When the unimolecular decomposition ZnCl(NH2)⁻ → Cl + Zn(NH2)⁻ in vacuum is calculated with ωB97M-V//ωB97X-D3(BJ) (remark: not checked against measurements), the dissociation energy at 0 K is 3.81 eV.

When the gas-phase dissociation Mo(CO)(PH3)⁻ (rearranged) → Mo(PH3)⁻ + CO is calculated with ωB97M-V//ωB97X-D3(BJ) (remark: not checked against measurements), the dissociation energy at 0 K is 3.03 eV.

When the gas-phase dissociation IrCp(C2H4)⁺ → Ir(C2H4) + Cp⁺ is calculated with ωB97M-V//ωB97X-D3(BJ) (remark: not checked against measurements), the dissociation energy at 0 K is 5.36 eV.

When the gas-phase dissociation WO2⁺ → WO + O⁺ is calculated with ωB97M-V//ωB97X-D3(BJ) (remark: not checked against measurements; a ground state's spin is unsure), the dissociation energy at 0 K is 11.52 eV.

We ran ωB97M-V//ωB97X-D3(BJ) on the gas-phase dissociation Zn(OH)(iPr-amd)⁺ → Zn(OH)⁺ + iPr-amd (iPr-amd: N,N'-diisopropylacetamidinato) (remark: not checked against measurements) and found that its dissociation energy at 0 K is 4.95 eV.

When the gas-phase dissociation Hf(NMe2)4⁻ → Hf(NMe2)3⁻ + NMe2 is calculated with ωB97M-V//ωB97X-D3(BJ) (remark: not checked against measurements; the ion is at best metastable), the dissociation energy at 0 K is 3.32 eV.

When the gas-phase dissociation SiH2(OH)⁺ → SiH(OH)⁺ + H is calculated with ωB97M-V//ωB97X-D3(BJ) (remark: not checked against measurements), the dissociation energy at 0 K is 3.76 eV.

We ran ωB97M-V//ωB97X-D3(BJ) on the gas-phase dissociation Ti(C5Me5)(OMe)3⁺ → Ti(C5Me5)(OMe)2⁺ + OCH3 (remark: not checked against measurements) and found that its dissociation energy at 0 K is 2.46 eV.

We ran ωB97M-V//ωB97X-D3(BJ) on the gas-phase dissociation MoCp(CO)3⁺ → Mo(CO)3⁺ + Cp (remark: not checked against measurements) and found that its dissociation energy at 0 K is 4.62 eV.

When the gas-phase dissociation TiEtCl⁺ → TiCl⁺ + C2H5 is calculated with ωB97M-V//ωB97X-D3(BJ) (remark: not checked against measurements), the dissociation energy at 0 K is 2.65 eV.

We ran ωB97M-V//ωB97X-D3(BJ) on the gas-phase reaction ZrCl4(NH3)⁻ → ZrCl4⁻ + NH3 (remark: not checked against measurements) and found that its dissociation energy at 0 K is 0.61 eV.

When the gas-phase dissociation NS⁺ → N + S⁺ is calculated with ωB97M-V//ωB97X-D3(BJ) (remark: not checked against measurements), the dissociation energy at 0 K is 6.39 eV.